First-principles data

formula; system; method; remark; log k (base 10, s⁻¹) referenced to the adsorbed state, T = 300 °C; log k (base 10, s⁻¹) referenced to the adsorbed state, T = 400 °C
SiO₂(101) surface (α-cristobalite) bearing 4.9 OH/nm² as single silanols; "reaction O-Mn(EtCp)* + N2H4 → O-Mn(NHNH2)* + EtCpH (co-reactant's ligand exchange; following O-H* + Mn(EtCp)2 → O-Mn(EtCp)* + EtCpH; the grafted Mn is bonded to one O and one OH of the surface), 1.63 nm² simulation cell"; transition-state theory on rev-vdW-DF2//r2SCAN+rVV10; "r2SCAN+rVV10 missed its lab check on barriers; the products lie above the transition state"; 5.5; 6.5